First-principles data

Cl_Se (site 3 of 4) in SiSe₂ (space group P2₁/c) (on 1 of 32 sublattice sites) was studied in rVV10, where its net magnetic moment of the simulation cell (spin only) equals 1 Bohr magnetons and its largest atomic spin magnetic moment equals 0.258 Bohr magnetons.